Relaxed structures from a DFT study of Ti(CH3)Cl adsorbed on Si/Ti-terminated C54-TiSi2(131) (axes a < b < c)

They can include metastable forms and reference structures, such as a clean host or a free molecule. Learned potentials proposed many of the starting structures, and made any amorphous part.

A slab (CClH3Si48Ti25), relaxed in rev-vdW-DF2 with the first 36 atoms held:
78
Lattice="11.2998 0 0 -0.3276 9.7828 0 0 0 22.5" pbc="T T F"
Ti 2.534 0.134 6.02
Si -0.004 1.211 6
Si 8.731 2.317 6.04
Ti 6.192 3.394 6.02
Si 3.653 4.472 6
Si 1.088 5.578 6.04
Ti 9.849 6.655 6.02
Si 7.311 7.733 6
Si 4.746 8.839 6.04
Si 6.667 0.95 6.576
Si 4.103 2.057 6.615
Ti 1.564 3.134 6.596
Si 10.325 4.211 6.576
Si 7.76 5.317 6.615
Ti 5.221 6.395 6.596
Si 2.682 7.472 6.576
Si 0.117 8.578 6.615
Ti 8.879 9.656 6.596
Si 4.083 0.167 8.302
Si 1.518 1.274 8.342
Ti 10.279 2.351 8.322
Si 7.74 3.428 8.302
Si 5.175 4.535 8.342
Ti 2.636 5.612 8.322
Si 0.098 6.689 8.302
Si 8.832 7.796 8.342
Ti 6.294 8.873 8.322
Si 8.189 1.013 8.918
Ti 5.651 2.09 8.898
Si 3.112 3.168 8.878
Si 0.547 4.274 8.918
Ti 9.308 5.351 8.898
Si 6.769 6.428 8.878
Si 4.204 7.535 8.918
Ti 1.666 8.612 8.898
Si 10.427 9.69 8.878
Si 0.515 2.384 10.623
Si 4.179 5.637 10.613
Si 1.636 6.755 10.64
Si 7.818 8.917 10.617
Si 5.585 0.259 10.684
Ti 3.048 1.328 10.669
Si 9.252 3.528 10.689
Ti 6.704 4.588 10.678
Ti 10.358 7.857 10.69
Ti 9.731 1.045 11.225
Si 7.227 2.144 11.173
Ti 2.091 4.292 11.202
Si 10.889 5.423 11.211
Ti 5.735 7.564 11.2
Si 3.23 8.657 11.185
Si 4.607 3.256 11.277
Si 8.262 6.524 11.282
Si 0.64 9.77 11.296
Ti 7.116 0.278 12.887
Si 4.67 1.266 12.887
Ti 10.785 3.549 12.892
Si 8.332 4.564 12.921
Ti 3.153 6.77 12.871
Si 0.721 7.75 12.886
Si 1.974 2.467 12.992
Si 5.633 5.726 12.966
Si 9.307 9.021 13.01
Ti 6.198 3.26 13.446
Si 8.686 2.14 13.482
Si 3.624 4.292 13.486
Si 1.16 5.311 13.547
Si 7.231 7.59 13.453
Si 4.752 8.608 13.513
Si 11.233 1.133 13.596
Ti 9.843 6.578 13.555
Ti 2.192 9.748 13.554
Ti -0.086 8.833 14.993
H 2.948 0.535 15.657
C 1.758 9.622 15.811
Cl 10.02 7.027 15.967
H 2.157 8.773 16.397
H 1.401 0.435 16.462

A slab (CClH3Si48Ti25), relaxed in rev-vdW-DF2 with the first 36 atoms held:
78
Lattice="11.2998 0 0 -0.3276 9.7828 0 0 0 22.5" pbc="T T F"
Ti 2.534 0.134 6.02
Si -0.004 1.211 6
Si 8.731 2.317 6.04
Ti 6.192 3.394 6.02
Si 3.653 4.472 6
Si 1.088 5.578 6.04
Ti 9.849 6.655 6.02
Si 7.311 7.733 6
Si 4.746 8.839 6.04
Si 6.667 0.95 6.576
Si 4.103 2.057 6.615
Ti 1.564 3.134 6.596
Si 10.325 4.211 6.576
Si 7.76 5.317 6.615
Ti 5.221 6.395 6.596
Si 2.682 7.472 6.576
Si 0.117 8.578 6.615
Ti 8.879 9.656 6.596
Si 4.083 0.167 8.302
Si 1.518 1.274 8.342
Ti 10.279 2.351 8.322
Si 7.74 3.428 8.302
Si 5.175 4.535 8.342
Ti 2.636 5.612 8.322
Si 0.098 6.689 8.302
Si 8.832 7.796 8.342
Ti 6.294 8.873 8.322
Si 8.189 1.013 8.918
Ti 5.651 2.09 8.898
Si 3.112 3.168 8.878
Si 0.547 4.274 8.918
Ti 9.308 5.351 8.898
Si 6.769 6.428 8.878
Si 4.204 7.535 8.918
Ti 1.666 8.612 8.898
Si 10.427 9.69 8.878
Si 5.619 0.23 10.637
Si 0.502 2.395 10.614
Si 4.175 5.644 10.621
Si 7.833 8.896 10.611
Ti 3.044 1.337 10.682
Si 9.246 3.516 10.68
Ti 6.71 4.586 10.662
Si 1.61 6.789 10.693
Ti 10.362 7.851 10.68
Ti 9.722 1.036 11.195
Si 7.217 2.135 11.19
Ti 2.09 4.305 11.218
Si 10.884 5.406 11.173
Ti 5.744 7.553 11.22
Si 3.245 8.685 11.214
Si 0.952 0.005 11.287
Si 4.627 3.25 11.298
Si 8.262 6.518 11.279
Ti 7.137 0.24 12.869
Si 4.713 1.242 12.876
Ti 10.767 3.54 12.889
Si 8.325 4.526 12.87
Ti 3.146 6.801 12.894
Si 0.695 7.824 12.938
Si 1.96 2.499 13.001
Si 5.631 5.709 12.992
Si 9.285 8.984 12.965
Ti 9.853 6.519 13.446
Ti 2.538 0.074 13.549
Si 11.211 1.066 13.458
Si 8.741 2.071 13.505
Si 1.047 5.399 13.49
Si 7.281 7.546 13.49
Ti 6.192 3.224 13.571
Si 3.562 4.362 13.577
Si 4.786 8.604 13.558
Ti 3.796 2.218 14.987
H 1.712 9.441 15.707
C 2.641 0.594 15.802
Cl 5.805 3.011 15.978
H 1.972 1.301 16.343
H 3.485 0.318 16.472

A slab (CClH3Si48Ti25), relaxed in rev-vdW-DF2 with the first 36 atoms held:
78
Lattice="11.2998 0 0 -0.3276 9.7828 0 0 0 22.5" pbc="T T F"
Ti 2.534 0.134 6.02
Si -0.004 1.211 6
Si 8.731 2.317 6.04
Ti 6.192 3.394 6.02
Si 3.653 4.472 6
Si 1.088 5.578 6.04
Ti 9.849 6.655 6.02
Si 7.311 7.733 6
Si 4.746 8.839 6.04
Si 6.667 0.95 6.576
Si 4.103 2.057 6.615
Ti 1.564 3.134 6.596
Si 10.325 4.211 6.576
Si 7.76 5.317 6.615
Ti 5.221 6.395 6.596
Si 2.682 7.472 6.576
Si 0.117 8.578 6.615
Ti 8.879 9.656 6.596
Si 4.083 0.167 8.302
Si 1.518 1.274 8.342
Ti 10.279 2.351 8.322
Si 7.74 3.428 8.302
Si 5.175 4.535 8.342
Ti 2.636 5.612 8.322
Si 0.098 6.689 8.302
Si 8.832 7.796 8.342
Ti 6.294 8.873 8.322
Si 8.189 1.013 8.918
Ti 5.651 2.09 8.898
Si 3.112 3.168 8.878
Si 0.547 4.274 8.918
Ti 9.308 5.351 8.898
Si 6.769 6.428 8.878
Si 4.204 7.535 8.918
Ti 1.666 8.612 8.898
Si 10.427 9.69 8.878
Si 0.521 2.375 10.625
Si 9.28 3.491 10.646
Si 4.175 5.653 10.625
Si 7.832 8.927 10.617
Si 5.592 0.266 10.689
Ti 3.048 1.331 10.684
Ti 6.7 4.596 10.673
Si 1.613 6.778 10.683
Ti 10.367 7.849 10.67
Si 7.216 2.151 11.199
Ti 2.097 4.298 11.183
Si 10.881 5.41 11.198
Ti 5.742 7.579 11.183
Si 3.244 8.668 11.178
Ti 9.729 1.039 11.277
Si 4.609 3.26 11.301
Si 8.27 6.554 11.275
Si 0.631 9.764 11.279
Si 8.309 4.579 12.736
Ti 7.135 0.266 12.879
Ti 10.78 3.51 12.882
Ti 3.138 6.798 12.881
Si 0.685 7.754 12.926
Si 4.685 1.291 12.96
Si 1.982 2.489 12.99
Si 5.61 5.748 12.957
Si 9.276 8.922 13.003
Si 0.061 0.982 13.448
Ti 2.228 9.764 13.444
Ti 6.241 3.297 13.51
Si 3.598 4.323 13.493
Si 1.13 5.297 13.509
Si 7.179 7.58 13.498
Si 4.752 8.635 13.517
Si 8.822 2.018 13.57
Ti 9.855 6.458 13.56
Ti 8.597 3.989 15.048
H 5.595 3.199 15.588
C 6.609 3.638 15.78
Cl 9.598 5.949 15.947
H 6.41 4.598 16.29
H 7.065 2.931 16.514
